amorphous SiO₂ surface model (OH coverage = 4.1 nm⁻²), band of the Si-O stretch of O bonded to Hf and Si (mixed with the C-C stretch of CH3 bonded to C; the higher in wavenumber of 2 such; one mode per cell) at the reacting site before the step (O)2Hf(NEtMe)2* + H2O → (O)2Hf(NEtMe)(OH)* + HNEtMe (earlier: Hf(NEtMe)4 binds at O-H and loses NEtMe as HNEtMe, then the grafted group loses NEtMe as HNEtMe to another O-H), 1.5 nm² cell
functional: PBEsol
remark: one small patch, and a learned potential made the glass
mean length of the stretching bonds: 1.610 Å